First-principles data

[r2SCAN+rVV10] Si(100)-(2×1) with two H atoms per dimer, one at each end, Cl atom (in Cl2P; bonded to P; one of 2 alike) of reacted PCl3 (split into Cl2P (on Si) and Cl (on Si)), surface coverage 0.85 nm⁻² (remark: other products may be lower): Cl-P bond distance = 2.08 Å, height along the surface normal, measured from the adsorbate-free slab's topmost heavy atom = 2.7 Å